Computed values

NaAg4Cl5 (I4/mmm), +0.75% uniaxial strain along [001]
functional: HSE06
softest optical mode frequency at q = 0 (negative if unstable): 25.18 1/cm

Zn5Se3STe (Cm), +2% biaxial strain in the (001) plane
functional: r2SCAN
softest optical mode frequency at q = 0 (negative if unstable): 52.82 1/cm
relative permittivity ε$_r$ (electronic contribution, averaged over directions): 6.591
static refractive index n(0) averaged over directions: 2.567

Al5PSb4 (R3m)
functional: PET-OMat-S (machine-learned potential)
softest optical mode frequency at q = 0 (negative if unstable): 38.39 1/cm

cubic KNa$_2$Sb (Fm$\bar{3}$m), +0.8% biaxial strain in the (001) plane
functional: PBEsol
softest optical mode frequency at q = 0 (negative if unstable): 87.95 1/cm
lattice thermal conductivity (κ$_{xx}$ + κ$_{yy}$ + κ$_{zz}$)/3 at 300 K: 1.103 W/(m·K)
phonon thermal conductivity perpendicular to the c-axis at 300 K: 1.085 W/(m·K)
c-axis κ$_{lat}$ at 300 K: 1.138 W/(m·K)
mean κ$_{lat}$ of the monoisotopic crystal at T = 300 K: 1.104 W/(m·K)

monoclinic ordered CdGeAs$_{0.5}$P$_{1.5}$ (C2), +2% uniaxial strain along [100], other dimensions held
functional: HSE06
softest optical mode frequency at q = 0 (negative if unstable): 63.30 1/cm

cubic Ag$_3$FO$_4$S (P$\bar{4}$3m), -1% uniaxial strain along [110]
functional: r2SCAN
softest optical mode frequency at q = 0 (negative if unstable): 26.74 1/cm

wurtzite CdSe (P63mc), -1.5% uniaxial strain along [11-20]
functional: r2SCAN
softest optical mode frequency at q = 0 (negative if unstable): 33.15 1/cm

spinel MgSc$_2$Se$_4$
functional: PBEsol
softest optical mode frequency at q = 0 (negative if unstable): 60.78 1/cm

trigonal Sc$_2$Se$_5$Sn$_2$ (P$\bar{3}$m1)
functional: r²SCAN+rVV10
softest optical mode frequency at q = 0 (negative if unstable): 38.49 1/cm

tetragonal AlTiZr$_2$ (I4/mmm)
functional: PBEsol
softest optical mode frequency at q = 0 (negative if unstable): 128.4 1/cm
basal-plane resistivity due to electron-phonon scattering at 300 K: 35.24 μΩ cm
c-axis electron-phonon resistivity at 300 K: 80.82 μΩ cm
total EPC strength λ: 0.616
electron MFP at 300 K: 2.897 nm

triclinic BaCu$_2$SeTe$_3$Ti (P1)
functional: PET-OMat-S (machine-learned potential)
softest optical mode frequency at q = 0 (negative if unstable): 22.70 1/cm

rhombohedral ordered Mg$_{0.25}$Hg$_{0.5}$Zn$_{0.25}$Se (R3m)
functional: PET-OMAD-S (machine-learned potential)
softest optical mode frequency at q = 0 (negative if unstable): 19.50 1/cm

Cu2InGaTe4 (I-42m), +0.5% biaxial strain in the (001) plane
functional: r2SCAN
softest optical mode frequency at q = 0 (negative if unstable): 51.57 1/cm

monoclinic HLiSe (Cc)
functional: HSE06
softest optical mode frequency at q = 0 (negative if unstable): 79.64 1/cm

monoclinic Ba$_3$MoSe$_6$ (C2/m)
functional: PET-OMAD-S (machine-learned potential)
softest optical mode frequency at q = 0 (negative if unstable): -124.6 1/cm

InGa3P4 (Pm), at 6 GPa
functional: GFN1-xTB (tight binding)
softest optical mode frequency at q = 0 (negative if unstable): 38.83 1/cm